First-principles data

Crystal	Case	Functional	Remark	Result
free-standing ZrO2 slab (parent phase: tetragonal P42/nmc, orientation: (112), cation layers: 8)	orientation given for a 3.6 × 3.6 × 5.2 Å bulk cell, excess oxygen bound as peroxide, 3 O per 37 Å² cell on each surface	r2SCAN+rVV10	not checked against measurements	surface energy (mean of both faces, relative to the crystal and free O2 at 0 K) 2.2 J/m2; energy relative to the bulk monoclinic (P21/c) phase and free O2 at 0 K 704.3 meV per cation; energy of the crystal that it was cut from relative to the bulk monoclinic (P21/c) phase 60.9 meV per cation; energy change from the bare film (per O added as a peroxide, taking up O2, negative if favorable) 0.222 eV; magnitude of the difference between its faces' vacuum levels 0.00 eV; change in ionisation energy from the bare film (from the bulk band edge, mean of both faces) 2.45 eV
gaseous GaMe3(OH2)⁻	doublet, in loosely held pieces, anion of: aquatrimethylgallium	ωB97X-D3(BJ)	the ion is at best metastable	shortest Ga-C distance 2.033 Å; Ga-O distance 3.577 Å
polar Pca2_1 Hf0.5Zr0.5O2(001) slab between the Ti faces of two TiN(111) electrodes shorted together	abrupt-interface monodomain model, ordered alloy 8 cation planes thick, TiN (rock salt) epitaxially strained to the film, P vs. cubic fluorite, added F coverage of 1/2 per outermost cation at the upper interface, P toward the upper interface	RPBE on r2SCAN+rVV10 geometries	not checked against measurements; sensitive to spin; the reference film became distorted at an interface	shift of the top interface's electron barrier from the stoichiometric interface's 0.22 eV
amorphous Ga-Zn mixed oxide with a molar Ga-to-Zn ratio of 5:1	Ga atom (bonded to 4 O; 3.20 Å from the defect) at an O vacancy (charge +2; the missing O was bonded to 3 Ga and 1 Zn; nearest metals Ga at 2.1 Å, Ga at 2.3 Å, Ga at 2.8 Å, Zn at 2.9 Å and Ga at 3.1 Å)	HSE06 on r2SCAN geometries	such values missed their lab check; a learned potential made the glass; includes a lasting rearrangement of the glass	quadrupole coupling C_Q of ⁷¹Ga -11.8 MHz